Calculated properties

* diamond cubic Si in Fd-3m, Cr on Si's site, charge 0, spin 1, about Td symmetry, nucleus: Si with 4 Si at 2.35 to 2.36 Å, 3.87 Å from the atom with the most spin, mean of 12 alike: r2SCAN on HSE06 geometries (remark: may be spin-contaminated; the isotropic part lacks core polarization) isotropic hyperfine interaction with the ²⁹Si nucleus -8.24 MHz, anisotropic HF interaction constant b for ²⁹Si (defined by A∥ = a + 2b) 0.00 MHz